Calculated properties

Within PBE+D3(BJ), ordered In₀.₂₅Ga₀.₇₅Te₀.₃₇₅Se₀.₆₂₅ (space group P3m1, #156) (external pressure of 0.5 GPa) is found to have an atomic volume of 27 A^3/atom.